{"compound": "pristine W(110)", "system": "surface W atom (bonded to H and 10 W; level with the adsorbate-free surface's top heavy atom; one of 2 alike) beside the adsorbed product of the step SiH4 → SiH3* + H*, surface coverage 0.88 nm⁻²", "method": "RPBE ΔSCF on r2SCAN+rVV10 geometries", "remark": "its lab check passed, but had no case like this; the product may have lower forms", "BE(W 4f7/2) relative to the Fermi edge with single-line experimental calibration [eV]": 31.22, "W 4f7/2 chemical shift referenced to the substrate's own W 4f7/2 line [eV]": -0.17}